First-principles data

- OH-terminated amorphous SiO2 (4.1 OH nm⁻²), etch step (*O)2SiF2 + Cl2(g) → (*O)SiClF2 + *OCl (Cl2 breaking the Si-O back bond; once the site has reacted with 1 HF), at the Si that starts bonded to F at 1.57, F at 1.58, O at 1.61 and O at 1.61 Å, whose 1.61 Å bond breaks, 1.45 nm² cell: HSE06-D3(BJ)//r2SCAN+rVV10 with a ωB97M-V cluster correction (remark: r2SCAN+rVV10 missed its lab check on barriers; a lower path may exist; one patch of a glass that a learned potential made; one site of one small amorphous model; the surface is metastable, as it has a lower form) reaction barrier measured from the adsorbed initial state 3.48 eV, ΔE‡ measured from the separated reactants 3.14 eV, reverse barrier 2.19 eV, effective barrier (largest energy rise from an earlier to a later state along the pathway) 3.48 eV
- Si(100)-(2×1):F with one F on each dimer atom, etch step (*Si)GeF3 + *Si-F → *Si + *Si + GeF4(g) (GeF4 leaving, with a neighbour's F; once the site has reacted with 2 F2; Ge in place of the reacting Si atom), 1.18 nm² cell: HSE06-D3(BJ)//r2SCAN+rVV10 with a ωB97M-V cluster correction (remark: r2SCAN+rVV10 missed its lab check on barriers) forward activation energy 2.75 eV, reverse barrier from the adsorbed products 0.56 eV, maximum energy climb along the path through desorption, from any state to a later one 2.75 eV
- otherwise clean silicon (001)-(2×1) surface, reaction Br* + H* → HBr(g) (recombinative desorption) at neighbouring atoms of two dimers in one row (Si-Br and Ge-H), 2.36 nm² cell: rev-vdW-DF2//r2SCAN+rVV10 (remark: r2SCAN+rVV10 missed its lab check on barriers; a state with two lone dangling bonds may have a lower, spin-polarized form; no saddle was found) activation energy barrier (Ea) 1.92 eV
- β-Si3N4(0001) bearing 6.0 NH2 groups and 6.0 NH groups per nm², reaction N-H* + AlMe3 → N-AlMe2* + CH4 (first ligand exchange), 1.50 nm² cell: ωB97M-V//r2SCAN+rVV10 with a CCSD(T) cluster correction (remark: r2SCAN+rVV10 missed its lab check on barriers) activation energy with respect to the adsorbed reactant 1.37 eV, apparent barrier referenced to separated reactants -0.13 eV, reverse barrier from the adsorbed products 1.42 eV